First-principles data

With DFT-r2SCAN, we obtain for ordered Sr0.5Ca2.5Zn2(101) surface in P4/mmm, No. 123 (slab thickness = 10.8 Å) an E_vac − E_F of 3.11 eV.

Calculations on a (110) film of Fe3PtNi2 (about 7 Å thick (on the ordered crystal's own axes)) with DFT-r2SCAN yield an E_vac − E_F of 4.76 eV.

With DFT-PBEsol, we obtain for the (10-10) surface of Mg3Sc3Pd2Au in P-62m (18.7 Å film) an E_vac − E_F of 3.46 eV.

Calculations on Sc6RuP2(10-10) surface in P-62m, No. 189 (slab thickness = 12.4 Å) with DFT-r2SCAN yield an E_vac − E_F of 2.87 eV.